Simulation summary

Within rev-vdW-DF2, BAs (P63/mmc) is found to have a mass per unit volume of 3.910 g/cc, a mean distance to the closest neighbouring atom of 1.956 Å, a unit-cell edge length a of 3.387 Å and a mean bond length between the As site and its 3 nearest neighbours of 1.956 Å. In experiments on BAs (zincblende, F-43m), the density is 5.22 g/cm³ (300 K).

Within PBEsol, B2 AuZn (Pm-3m, #221) (-1.2% biaxial strain in the (001) plane) is found to have a mass per unit volume of 14.27 g/cc, a mean distance to the closest neighbouring atom of 2.707 Å, a smallest first-neighbour distance of zinc of 2.707 Å, a longest Zn bond length in the first coordination shell of 2.707 Å and an ε⊥ (normal to the (001) plane) of 2.033 %.

Within LDA, RuPdIrSi6 (P3m1) is found to have a mass per unit volume of 6.968 g/cc, a mean distance to the closest neighbouring atom of 2.417 Å, a unit-cell edge length a of 3.992 Å, a c of 9.810 Å and a mean bond length between the Ir site and its 8 nearest neighbours of 2.446 Å.

Within PBEsol, As3Be4Cu (P-6m2, #187) is found to have a mass per unit volume of 4.671 g/cc, a mean distance to the closest neighbouring atom of 2.403 Å, a unit-cell edge length a of 4.086 Å, a c of 7.976 Å and an average first-shell bond length around the Be site of 2.543 Å.

Within r2SCAN, rock-salt NNb is found to have a mass per unit volume of 8.275 g/cc, a mean distance to the closest neighbouring atom of 2.205 Å, a unit-cell edge length a of 4.411 Å and a mean bond length between the Nb site and its 6 nearest neighbours of 2.205 Å. In experiments on it, the density is 8.4 g/cm³ (fcc, 298 K) and a = 4.37 Å (NaCl type).

HfSe4Zr (P-4m2, #115) was studied in PBEsol, where its mass per unit volume equals 7.021 g/cc, its mean distance to the closest neighbouring atom equals 2.661 Å, its unit-cell edge length a equals 4.572 Å, its c equals 6.625 Å and its mean bond length between the Se site and its 2 nearest neighbours equals 2.661 Å.

Within PBE, AgCo2Ir (P4/mmm, #123) is found to have a mass per unit volume of 12.72 g/cc, a mean distance to the closest neighbouring atom of 2.654 Å, a unit-cell edge length a of 3.881 Å, a c of 3.622 Å and a mean bond length between the Ir site and its 12 nearest neighbours of 2.684 Å.

Within PBEsol, O2SnSr (P4mm, #99) is found to have a mass per unit volume of 5.838 g/cc, a mean distance to the closest neighbouring atom of 2.255 Å, a unit-cell edge length a of 4.109 Å, a c of 4.016 Å and a mean bond length between the Sr site and its 4 nearest neighbours of 2.444 Å.